Simulation summary

H atom loss from gaseous C<sub>2</sub>H<sub>3</sub> to form CH<sub>2</sub>C, parent molecule: vinyl radical; PBE0-D3(BJ)//ωB97X-D3(BJ) (remark: not checked against measurements); dissociation energy at 0 K: 3.54 eV
the gas-phase dissociation ZnEt2(OH2) → ZnEt2 + H2O; B2GP-PLYP-D3(BJ)//ωB97X-D3(BJ) (remark: not checked against measurements); dissociation energy at 0 K: 0.20 eV
gas-phase dissociation Zr(vinyl)(OMe)3 → Zr(OMe)3 + C2H3; B2GP-PLYP-D3(BJ)//ωB97X-D3(BJ) (remark: not checked against measurements); dissociation energy at 0 K: 3.47 eV
gas-phase dissociation AlH3(NMe3) → AlH2(NMe3) + H; PBE0-D3(BJ)//ωB97X-D3(BJ) (remark: not checked against measurements); dissociation energy at 0 K: 3.55 eV